Calculated properties

Compound & Case & Theory & Remark & Quadrupole coupling C_Q of ¹⁷O [MHz] & Field-gradient asymmetry η \\
\hline
amorphous InGaZnO4 (cooled at 3 K/ps) & O atom (bonded to 1 In and 3 Zn at 1.97 to 2.17 Å), defect-free, quenched sample 7 & r2SCAN & such values missed their lab check; a learned potential made the glass & -2.45 & 0.71 \\
amorphous In-Zn oxide (In:Zn = 1:1) & O atom (bonded to 4 In; 2.48 Å from the defect) at an O vacancy holding two H (charge +2; as one H on metal and a hydroxyl; the missing O was bonded to 4 In; nearest metals In at 1.9 Å, In at 2.2 Å, In at 2.3 Å, In at 2.3 Å and Zn at 3.5 Å) & r2SCAN & such values missed their lab check; a learned potential made the glass & -1.86 & 0.53 \\